DFT results

1. surface reaction OH(ads) → H(ads) + O(ads) on Al/Co-terminated CoAl(110): harmonic transition-state theory on optB88-vdW//rev-vdW-DF2 (remark: the same calculation in rev-vdW-DF2 missed its lab check on barriers) log10(kf/s⁻¹) at 200 °C 6.0, log10(kf/s⁻¹) at 300 °C 7.3, log10(kf/s⁻¹) at 400 °C 8.2, log10 of the reverse rate coefficient in s⁻¹ per surface site at 300 °C, for unit coverages of the reacting species 0.3
2. F⁺ + Ni + 2e⁻ channel in the electron ionization of gas-phase NiF: r²SCAN-D4//ωB97X-D3(BJ) (remark: not checked against measurements; an electronic state is unsure) 0 K thermochemical threshold energy 21.91 eV
3. bare Ru(0001) surface, reaction Ru(cymene)(chd) → C16H21Ru* + H* (by C-H scission; Ru(cymene)(chd) = (1,3-cyclohexadiene)(p-cymene)ruthenium) at a full inhibitor layer of acetic acid (bound by AcOH → C2H3O2* + ½ H2; 7.6 per nm²), 1.57 nm² surface unit cell: r²SCAN+rVV10 (remark: not checked against measurements; from a constrained structure, not a true saddle; the inhibitors move aside, over an unknown barrier) TS energy relative to separated reactants 3.97 eV, activation barrier relative to the adsorbed state 4.55 eV, ETS(inhibited) − ETS(uninhibited), each at its best site 6.34 eV
4. diamond cubic Si (#227), Zn-vacancy complex, total magnetization (μB): 0 for q = 0, 1 for q = -1: HISS (remark: it has rearranged away from the named sites; one vibration describes it poorly; such values missed their lab check) Huang–Rhys factor in charge state 0, starting from the geometry of charge state -1 11, effective phonon frequency ħΩ for charge state 0 in the 0/-1 configuration coordinate diagram 9 meV, Huang–Rhys factor in charge state -1, starting from the geometry of charge state 0 34, effective phonon frequency ħΩ for charge state -1 in the 0/-1 configuration coordinate diagram 9 meV, full width at half maximum of the emission band at 0 K for hole capture at charge -1 0.02 eV
5. gaseous YCl3(AsH3), name: (arsine)trichloroyttrium: ωB97M-V without VV10//ωB97X-D3(BJ) (remark: not checked against measurements) isotropic static electronic polarizability 16.7 Å3
6. ScAl7N8 (#8), Be incorporated on the Sc sublattice, atomically ordered alloy, growth limit most favourable to defect formation, beryllium and scandium chemical potentials of -1.33 and -3.33 eV, respectively, measured from the elements: r²SCAN with HSE06 band edges (remark: the host itself is unstable; the chemical potentials are unsure; not checked against measurements) defect formation energy at the valence band maximum (q = +1) 1.24 eV, defect formation energy at the valence band maximum (q = -1) 2.43 eV, defect formation energy E^f for a mid-gap Fermi level -0.25 eV
7. Al (#225), Si on Al's site at the coherent twin boundary on (111), bulk site taken as the zero of energy: r²SCAN (VASP) (remark: not checked against measurements) site energy ΔE in a hexagonal (ABA) stacking environment, 0.0 Å from the central plane of the planar defect -0.047 eV, segregation energy in a cubic-stacked layer 2.3 Å from the fault centre 0.000 eV, segregation energy in a cubic-stacked layer 4.6 Å from the fault centre -0.009 eV, segregation energy in a cubic-stacked layer 6.9 Å from the fault centre -0.006 eV
8. GeH4 on clean C54-TiSi2(001), coverage 0.64 per nm², reacted: split into GeH3 (on Si and Ti) and H (on Si and Ti), 1 Ge-H bond opened: r²SCAN+rVV10 (remark: not checked against measurements; the thin slab distorts; the surface is metastable, as it has a lower form; other products may be lower) adsorption energy of the reacted state relative to the gas-phase molecule (negative if exothermic) -1.32 eV